{"compound": "tetragonal Zr2Tc", "space_group": "I4/mmm", "method": "r²SCAN", "density [g/cm³]": 7.84, "cohesive energy [eV/atom]": 6.17, "states at Fermi level [per eV per atom]": 0.587}
{"compound": "monoclinic NbSeBr", "space_group": "C2/m", "method": "r2SCAN+D4", "density [g/cm³]": 5.62, "energy above competing phases [meV/atom]": 157}
{"compound": "orthorhombic ScPtGe", "space_group": "Pnma", "method": "r²SCAN", "density [g/cm³]": 9.97, "energy above competing phases [meV/atom]": -98, "cohesive energy [eV/atom]": 5.68, "states at Fermi level [per eV per atom]": 0.37}
{"compound": "tetragonal Cu2Ge", "space_group": "P4/nmm", "method": "r²SCAN", "density [g/cm³]": 8.16, "energy above competing phases [meV/atom]": 81, "cohesive energy [eV/atom]": 3.81, "states at Fermi level [per eV per atom]": 0.34}
{"compound": "trigonal BaZr(PO4)2", "space_group": "P-3m1", "method": "r2SCAN+rVV10", "density [g/cm³]": 3.89, "energy above competing phases [meV/atom]": 9, "cohesive energy [eV/atom]": 6.28}
{"compound": "tetragonal BaSi3", "space_group": "I4/mmm", "method": "r²SCAN", "density [g/cm³]": 4.12, "energy above competing phases [meV/atom]": 161, "cohesive energy [eV/atom]": 4.19, "states at Fermi level [per eV per atom]": 0.32}
{"compound": "cubic zirconium(IV) selenide", "space_group": "Fd-3m", "system": "spin-unpolarized", "method": "r²SCAN", "density [g/cm³]": 5.17, "cohesive energy [eV/atom]": 5.15, "observed": "ZrSe2 (P-3m1): cohesive energy 5.09 eV per atom (heats of formation); ZrSe2 (hexagonal, P-3m1): density 5.48 g/cm³"}
{"compound": "NaZnP7", "space_group": "P1", "method": "r2SCAN+rVV10", "density [g/cm³]": 2.82, "cohesive energy [eV/atom]": 3.26}
{"compound": "trigonal YTh2O", "space_group": "P-3m1", "system": "spin-unpolarized", "method": "r²SCAN", "density [g/cm³]": 8.91, "cohesive energy [eV/atom]": 6.18, "states at Fermi level [per eV per atom]": 0.981}
{"compound": "ScMo3C4", "space_group": "Pm-3m", "method": "PBE", "density [g/cm³]": 7.43, "energy above competing phases [meV/atom]": 150, "cohesive energy [eV/atom]": 6.91, "states at Fermi level [per eV per atom]": 0.43}
{"compound": "orthorhombic lithium tetrahydridoborate", "space_group": "Cmc21", "method": "PBEsol", "density [g/cm³]": 0.73, "observed": "LiBH4 (orthorhombic, Pnma): density 0.66 g/cm³"}
{"compound": "rhombohedral germanium(II) sulfide", "space_group": "R3m", "method": "r²SCAN", "density [g/cm³]": 3.33, "cohesive energy [eV/atom]": 3.62, "observed": "GeS (Pnma): cohesive energy 715 kJ/mol (heats of formation); GeS (amorphous): density 3.31 g/cm³ (red-brown form, specific gravity)"}
{"compound": "Rb2MgSnF6", "space_group": "Fm-3m", "method": "r2SCAN+rVV10", "density [g/cm³]": 4.37, "cohesive energy [eV/atom]": 4.32}
{"compound": "hexagonal Fe6GeSi", "space_group": "P-6m2", "method": "r²SCAN", "density [g/cm³]": 7.61, "energy above competing phases [meV/atom]": 46, "cohesive energy [eV/atom]": 4.66, "states at Fermi level [per eV per atom]": 0.57}
{"compound": "cubic Sc3PtO", "space_group": "Pm-3m", "system": "spin-unpolarized", "method": "r²SCAN", "density [g/cm³]": 7.16, "cohesive energy [eV/atom]": 5.99, "states at Fermi level [per eV per atom]": 1.163}
{"compound": "orthorhombic K2Li4Te5", "space_group": "Immm", "method": "r²SCAN", "density [g/cm³]": 3.89, "energy above competing phases [meV/atom]": 112, "cohesive energy [eV/atom]": 2.69}
{"compound": "CsCl-type LaMg", "method": "r²SCAN", "density [g/cm³]": 4.31, "energy above competing phases [meV/atom]": -8, "cohesive energy [eV/atom]": 2.95, "states at Fermi level [per eV per atom]": 1.06}
{"compound": "rhombohedral NaBiSe2", "space_group": "R-3m", "method": "r2SCAN+rVV10", "density [g/cm³]": 6.14, "energy above competing phases [meV/atom]": -77, "cohesive energy [eV/atom]": 3.13, "observed": "NaBiSe2 (NaCl type, disordered cations, Fm-3m): density 6.4 g/cm³ (powder, pycnometer)"}
{"compound": "orthorhombic dipotassium sulfate", "space_group": "Pnma", "method": "r²SCAN", "density [g/cm³]": 2.69, "energy above competing phases [meV/atom]": -201, "cohesive energy [eV/atom]": 4.34, "observed": "density 2.67 g/cm³ (orthorhombic, 291 K)"}
{"compound": "hexagonal RuBe2", "space_group": "P-62m", "method": "r²SCAN", "density [g/cm³]": 6.26, "energy above competing phases [meV/atom]": 449, "cohesive energy [eV/atom]": 4.61, "states at Fermi level [per eV per atom]": 0.46}
{"compound": "hexagonal CsHoS2", "space_group": "P63/mmc", "method": "r2SCAN+rVV10", "density [g/cm³]": 5.33}
{"compound": "SrCu2Al", "space_group": "R-3m", "method": "r²SCAN", "density [g/cm³]": 4.75, "energy above competing phases [meV/atom]": -35, "cohesive energy [eV/atom]": 3.55, "states at Fermi level [per eV per atom]": 0.44}
{"compound": "CaAl2P2", "space_group": "R-3m", "method": "r²SCAN", "density [g/cm³]": 2.42, "energy above competing phases [meV/atom]": 29, "cohesive energy [eV/atom]": 4.09}
{"compound": "Hf3PdN", "space_group": "Cmcm", "method": "r2SCAN+rVV10", "density [g/cm³]": 13.38, "energy above competing phases [meV/atom]": -16, "cohesive energy [eV/atom]": 7.04, "states at Fermi level [per eV per atom]": 0.43}